DFT results

ordered Mg0.6Hg0.4S0.2Te0.8 (Cm, no. 8); r2SCAN; cell volume per atom 32 Å³ per atom
Rh3Sn4 (R-3m), (10-11) surface, 7.0 Å film; HSE06; N(E) within ~0.2 eV of E_F 0.452 states/eV per atom
SrCaInN (Cmcm, no. 63); r2SCAN; cell length a 3.636 Å; length of lattice vector b 21.59 Å; length of lattice vector c 4.971 Å
Rb2PdHg2Cl8 (C2/m, no. 12), F_Cl center (1-fold site), 1 in 16; HSE06; calculated largest energy gap near the Fermi level 3.532 eV; calculated E_gap (HOMO-LUMO) 3.532 eV
Fe5NiB6 (Amm2, no. 38), V_Fe (q = 0) center (site 1 of 3), 36-atom cell, from the pure elements; MACE-MPA-0 (machine-learned potential); formation energy E_f 1.7 eV
HfWSi (Pnma); HSE03; N(E) within ~0.4 eV of E_F 0.328 states/eV per atom
Mn2ReCdGe2 (Cccm, no. 66); r2SCAN; bulk modulus B 111 GPa
CrAl8 (I4/mmm), (001) surface, 5.9 Å film; PBEsol; work function φ 4.5 eV
Nb2BGe (P63/mmc), neutral Nb vacancy, 32-atom cell; SCAN; N(E) within ~0.4 eV of E_F 0.436 states/eV per atom
AlB2-type YB2, Lu_Y center, 1 in 8; MACE-MPA-0 (machine-learned potential); energy of substitution -0.3 eV
Sr3Mg2Zn7(100) (C2/m, no. 12), 14.0 Å film; r2SCAN; surface formation energy 0.7 J/m2
Fe4Pd5 (I4/mmm); r2SCAN (remark: doubtful: the cell's symmetry or starting geometry may have kept it from a lower structure); heat of formation -0.1 eV atom⁻¹
CeIrSb(010) (Pnma, no. 62), 6.8 Å film; r2SCAN (remark: doubtful: the gap is so narrow that the bands may be crossed or inverted); calculated direct band gap 0.092 eV
Y6Bi5Te(010) (C2/m, no. 12), 6.6 Å film; r2SCAN; work function φ 3.7 eV
Rb3ScF6 (Fm-3m, no. 225); PBEsol; calculated energy band gap 6.2 eV
CdZn4Se2Te3 (Cm), neutral Se vacancy (next to 2 Cd and 2 Zn), 30-atom cell, from the pure elements; LDA (remark: doubtful: it includes the strain energy of another functional's geometry); formation energy E_f 3.1 eV